DFT results

Calculations on Ti4MoN5 (R-3m) with PET-OMAD-S (machine-learned potential) yield an elastic constant C44 of 180.2 GPa, a νH of 0.292, a polycrystalline P-wave velocity of 8.584 km/s, an isotropic aggregate VS of 4.652 km/s and a Debye characteristic temperature from elastic data of 732.6 K.
With rev-vdW-DF2, we obtain for Ga3Mg (Pm-3m, no. 221) (in the unit cell of LuGa3) an elastic constant C44 of 12.25 GPa, a νH of 0.390, a polycrystalline P-wave velocity of 3.554 km/s, an isotropic aggregate VS of 1.508 km/s and a Debye characteristic temperature from elastic data of 192.7 K.
With PET-OMat-S (machine-learned potential), we obtain for SnNiCoSi (P4mm, no. 99) an elastic constant C44 of 66.56 GPa and a νH of 0.376.
With MACE-MPA-0 (machine-learned potential), we obtain for EuTiO2S (P4/mmm) an elastic constant C44 of 44.86 GPa, a νH of 0.277, a polycrystalline P-wave velocity of 6.317 km/s, an isotropic aggregate VS of 3.510 km/s and a Debye characteristic temperature from elastic data of 470.4 K.
With SevenNet-l3i5 (machine-learned potential), we obtain for PbAlZr3Hf3 (R-3, no. 148) an elastic constant C44 of 38.95 GPa, a νH of 0.392, a polycrystalline P-wave velocity of 3.620 km/s, an isotropic aggregate VS of 1.524 km/s and a Debye characteristic temperature from elastic data of 184.4 K.
With PET-MAD-S 1.6 (machine-learned potential), we obtain for ordered Si0.5Ge0.5 (P3m1, no. 156) an elastic constant C44 of 40.76 GPa.
Calculations on Ge3C (P-4m2) with GFN1-xTB (tight binding) yield an elastic constant C44 of 49.98 GPa, a νH of 0.290, a Vickers hardness HV from an empirical formula of 7.038 GPa, a polycrystalline P-wave velocity of 5.497 km/s, an isotropic aggregate VS of 2.988 km/s and a Debye characteristic temperature from elastic data of 376.7 K.
Calculations on Sn4Cu2AuNi (P3m1, no. 156) with SevenNet-l3i5 (machine-learned potential) yield an elastic constant C44 of 26.58 GPa, a νH of 0.389, a polycrystalline P-wave velocity of 3.474 km/s, an isotropic aggregate VS of 1.482 km/s and a Debye characteristic temperature from elastic data of 184.5 K.
With PET-OMAD-S (machine-learned potential), we obtain for MoB2 (P63/mmc, no. 194) an elastic constant C44 of 207.3 GPa, a νH of 0.204, a polycrystalline P-wave velocity of 8.783 km/s, an isotropic aggregate VS of 5.355 km/s and a Debye characteristic temperature from elastic data of 836.9 K. As measured, MoB2 (phase not stated) has a Debye temperature of 534 K (calorimetric, low-temperature heat capacity).
Calculations on Li2SbNbS6 (R-3, no. 148) with SevenNet-l3i5 (machine-learned potential) yield an elastic constant C44 of 21.07 GPa.
With DFT-PBE, we obtain for W (Im-3m) an elastic constant C44 of 147.1 GPa. Experiment gives it a C44 of 151.4 GPa (bcc, single crystal, 298 K).
Calculations on ZrSiSe (P4/nmm) with DFT-PBE yield an elastic constant C44 of 75.07 GPa, a νH of 0.207, a polycrystalline P-wave velocity of 5.130 km/s, an isotropic aggregate VS of 3.117 km/s and a Debye characteristic temperature from elastic data of 385.4 K.
With rigid-ion Morse (force field), we obtain for Mg4GeSiO8 (P3m1) an elastic constant C44 of 59.35 GPa, a νH of 0.304, a polycrystalline P-wave velocity of 7.094 km/s, an isotropic aggregate VS of 3.762 km/s and a Debye characteristic temperature from elastic data of 561.2 K.
With MACE-MPA-0 (machine-learned potential), we obtain for MoTiN2 (R-3m, no. 166) an elastic constant C44 of 142.0 GPa, a νH of 0.320, a polycrystalline P-wave velocity of 7.731 km/s, an isotropic aggregate VS of 3.980 km/s and a Debye characteristic temperature from elastic data of 617.8 K.
With PET-OMat-S (machine-learned potential), we obtain for CrNb2HfC4 (R3m, no. 160) an elastic constant C44 of 176.6 GPa, a νH of 0.244, a polycrystalline P-wave velocity of 7.196 km/s, an isotropic aggregate VS of 4.189 km/s and a Debye characteristic temperature from elastic data of 621.9 K.
With MACE-MPA-0 (machine-learned potential), we obtain for RhAl4 (R-3m) an elastic constant C44 of 35.41 GPa.
Calculations on Mg2SnCdSe4 (P4/mmm) with MACE-MPA-0 (machine-learned potential) yield an elastic constant C44 of 21.62 GPa.
Calculations on ordered ZnSe0.5Te0.5 (P3m1, no. 156) with Stillinger-Weber (force field) yield an elastic constant C44 of 28.30 GPa, a νH of 0.316, a polycrystalline P-wave velocity of 4.718 km/s, an isotropic aggregate VS of 2.446 km/s and a Debye characteristic temperature from elastic data of 276.4 K.
With GFN1-xTB (tight binding), we obtain for GeSi2 (I-4m2) an elastic constant C44 of 50.89 GPa, a νH of 0.279, a Vickers hardness HV from an empirical formula of 6.266 GPa, a polycrystalline P-wave velocity of 6.572 km/s, an isotropic aggregate VS of 3.638 km/s and a Debye characteristic temperature from elastic data of 425.9 K.
Calculations on MnCl2 (P42/nmc, no. 137) (in the unit cell of ZnCl2) with SevenNet-0+D3(BJ) (machine-learned potential) yield an elastic constant C44 of 6.55 GPa and a νH of 0.418.
With MACE-MPA-0 (machine-learned potential), we obtain for Y2TlGaO6 (R3) an elastic constant C44 of 44.99 GPa, a νH of 0.343, a polycrystalline P-wave velocity of 5.484 km/s, an isotropic aggregate VS of 2.680 km/s and a Debye characteristic temperature from elastic data of 375.8 K.
Calculations on Al6NAs5 (P3m1, no. 156) with GFN1-xTB (tight binding) (remark: doubtful: the cell is unstable against strain in DFT) yield an elastic constant C44 of 20.25 GPa.
With MEAM (force field), we obtain for Ni3Fe2Mn (P4/mmm, no. 123) an elastic constant C44 of 75.92 GPa.
With SevenNet-l3i5 (machine-learned potential), we obtain for TaTiC (P3m1, no. 156) (remark: doubtful: the cell is unstable against strain in DFT) an elastic constant C44 of 57.13 GPa, a νH of 0.305, a polycrystalline P-wave velocity of 5.290 km/s, an isotropic aggregate VS of 2.802 km/s and a Debye characteristic temperature from elastic data of 389.7 K.
Calculations on Sn2Ge5C (R3m, no. 160) with PET-OMat-S (machine-learned potential) yield an elastic constant C44 of 34.24 GPa, a νH of 0.239, a Vickers hardness HV from an empirical formula of 5.588 GPa, a polycrystalline P-wave velocity of 4.454 km/s, an isotropic aggregate VS of 2.607 km/s and a Debye characteristic temperature from elastic data of 301.1 K.
With SevenNet-0 (machine-learned potential), we obtain for LuLaCO (R3m, no. 160) an elastic constant C44 of 28.12 GPa, a νH of 0.354, a polycrystalline P-wave velocity of 4.318 km/s, an isotropic aggregate VS of 2.050 km/s and a Debye characteristic temperature from elastic data of 269.4 K.
Calculations on SnGeSSe (P3m1, no. 156) with DFT-PBEsol yield an elastic constant C44 of 18.55 GPa, a νH of 0.279, a polycrystalline P-wave velocity of 3.051 km/s, an isotropic aggregate VS of 1.688 km/s and a Debye characteristic temperature from elastic data of 194.7 K.
With DFT (LDA), we obtain for MgSnCSe (R3m) an elastic constant C44 of 4.00 GPa, a νH of 0.383, a polycrystalline P-wave velocity of 3.930 km/s, an isotropic aggregate VS of 1.714 km/s and a Debye characteristic temperature from elastic data of 207.3 K.
With PET-OMAD-S (machine-learned potential), we obtain for TiCdAs2 (R3m, no. 160) an elastic constant C44 of 6.78 GPa, a νH of 0.341, a polycrystalline P-wave velocity of 3.076 km/s, an isotropic aggregate VS of 1.513 km/s and a Debye characteristic temperature from elastic data of 175.2 K.
With PET-MAD-S 1.6 (machine-learned potential), we obtain for MoCSi (I4mm) (remark: doubtful: the cell is unstable against strain in DFT) an elastic constant C44 of 58.00 GPa, a νH of 0.287, a polycrystalline P-wave velocity of 7.683 km/s, an isotropic aggregate VS of 4.202 km/s and a Debye characteristic temperature from elastic data of 603.1 K.
With DFT-r2SCAN, we obtain for L12 SnPt3 an elastic constant C44 of 74.57 GPa, a νH of 0.365, a polycrystalline P-wave velocity of 4.182 km/s, an isotropic aggregate VS of 1.928 km/s and a Debye characteristic temperature from elastic data of 255.0 K.
With PET-OMat-S (machine-learned potential), we obtain for Ga2Cu2Pt (R3m, no. 160) an elastic constant C44 of 28.18 GPa, a νH of 0.400, a polycrystalline P-wave velocity of 3.753 km/s, an isotropic aggregate VS of 1.534 km/s and a Debye characteristic temperature from elastic data of 212.4 K.